DFT results

Be substituting for Fe (site 1 of 2) in Fe3O4 (space group Amm2) (1 in 18) was studied in GGA-PBEsol (remark: doubtful: it relaxed to a cell whose proportions differ from the given one's by over 8%), where its substitution energy equals -2.31 eV. Zr substituting for Cu in Cu2CdSiS4 (space group Pmn21) (25% Zr) was studied in TASK, where its net spin moment of the cell equals 1.004 μB and its largest spin moment on one atom equals 0.455 μB. ordered KInI2.5Br0.5 (space group P1) was studied in r2SCAN+D3(BJ), where its energy of formation equals -1.28 eV per atom. Within HISS, W8Cr (space group I4/mmm) is found to have a density of states within about 0.2 eV of the Fermi level of 0.264 states/eV per atom. ZnSc2Ni (space group P4/mmm) was studied in r²SCAN, where its lattice constant a equals 3.212 Å, its lattice constant c equals 6.633 Å, its density equals 5.194 g/cm³, its mean distance to the nearest neighbour equals 2.777 Å and its mean distance from Zn to its 12 nearest neighbours equals 2.995 Å. Within r²SCAN, the trirutile-type nickel(II) antimonate(100) surface (4.7 Å film) is found to have an ionization potential of 7.44 eV. Within BEEF-vdW, a neutral Mg monovacancy (next to 1 Ag, 4 Au, 6 Mg and 3 Rh) in Mg4RhAu2Ag (space group R-3m) (32-atom cell) is found to have a density of states within about 0.4 eV of the Fermi level of 0.354 states/eV per atom. the InHBr(001) surface (space group C2/m) (13.4 Å film) was studied in rev-vdW-DF2, where its surface energy equals 0.16 J/m². Pt2Si (space group I4/mmm) was studied in HSEsol, where its density of states within about 0.4 eV of the Fermi level equals 0.206 states/eV per atom. Within GGA-PBEsol, the MnNi2Zn(100) surface (space group I4/mmm) (5.6 Å film) is found to have a work function of 4.59 eV. Within r2SCAN+rVV10, neutral interstitial Se in Nb3MoS7Se (space group R3m) (36-atom cell) (remark: doubtful: the cells may differ in a second way, such as a distortion that only some of them made, so their differences needn't come from the stated change) is found to have a largest shift of a host atom of 1.456 Å. the RuRh2Pd(11-20) surface (space group R-3m) (4.0 Å film) was studied in r2SCAN+SOC, where its surface energy equals 2.47 J/m².